First-principles data

Te2O2SeS (Pm, #6) by LDA (VWN) → directional harmonic mean hole mass ⟨1/m_h*⟩⁻¹ 0.834 m₀
Ca2Co2Cu (Immm), spins parallel by N12 (remark: doubtful) → net magnetic moment μ 0.3 μB per atom
CoW5 (Cmmm, #65), [100] axis strained uniaxially by -0.75% by EAM (force field) → volume 15 Å³ per atom
Ga2MgO4 (Pnma, #62) by r2SCAN meta-GGA → maximum distance from O to its first-shell neighbors 2.321 angstrom
InSiTe3, sheet, under an in-plane biaxial strain of +3% by DFT (PBEsol) → theoretical E_gap 0.8 eV
ordered Si0.3Ge0.7 (I-4m2, #119), +2.4% axial strain along [100] at fixed cross-section by MGGAC → theoretical minimum direct energy gap 0.824 eV
tetragonal CHN, at 1.5 gigapascals by r2SCAN+D3(BJ) → volume 11 Å³ per atom
Ru2V2Ti2NbZr (P-4m2, #115) by r2SCAN meta-GGA → E_form -0.3 eV atom⁻¹